First-principles data

When a neutral As-on-P antisite (next to 3 Al and 1 In) in InAl4P2As3 (R3m) (30-atom cell) is calculated with HSE06@PBE, the calculated widest band gap in the vicinity of the Fermi level is 1.414 eV and the calculated highest occupied to lowest unoccupied eigenvalue gap is 1.414 eV.
We ran PBEsol on CrAsBr (No. 160) and found that its formation energy is -0.20 eV atom⁻¹.